{"compound": "AgInSe2(103) on top of AgAlTe2(103), lattice match 3", "method": "r²SCAN+rVV10", "remark": "not checked against measurements", "valence offset (film less substrate) [eV]": -0.25, "conduction offset (film less substrate) [eV]": -1.49}
{"compound": "NbRe electrode on HfO2", "method": "r2SCAN", "remark": "a learned potential made the glass", "work function of the parted electrode [eV]": 3.766, "unrelaxed work of separation [J/m²]": 2.987}
{"compound": "Fd-3m HfW2(111) on R-3c AlF3(0001)", "method": "r²SCAN+rVV10 with HSE06 band edges", "remark": "this method failed a lab check: a barrier's change between two metals on one substrate", "electron barrier [eV]": 3.51, "hole barrier [eV]": 7.24}
{"compound": "Rh2P/GaN(000-1) Schottky contact", "method": "r2SCAN", "interface energy [J/m²]": 2.32}
{"compound": "TaGe2/AlP(001) Schottky contact", "method": "r²SCAN with HSE06 band edges", "remark": "this method failed a lab check: a barrier's change between two contacts on one III–V crystal; this method failed a lab check: a barrier's change between two nitrides or other such compounds on Si or Ge", "electron barrier [eV]": 0.58, "hole barrier [eV]": 1.68}
{"compound": "Mo0.75W0.25Se2/WTeS van der Waals heterostructure", "method": "HSE06 with r²SCAN's spin-orbit shift", "calculated lower sheet's gap [eV]": 1.649, "calculated upper sheet's gap [eV]": 1.776}
{"compound": "film of cubic CdS(110) on ZnTiO3(10-14)", "method": "r²SCAN+rVV10", "work of separation [J/m²]": 0.71, "shortest distance across [Å]": 2.21, "interface dipole [eV]": -0.26}
{"compound": "amorphous SiO2/largely crystalline HfO2 with an oxide layer of 50% Rb and 50% Tb", "method": "r²SCAN with HSE06's opening", "remark": "a learned potential made the glass; 4f levels left out", "calculated slab gap [eV]": 4.547}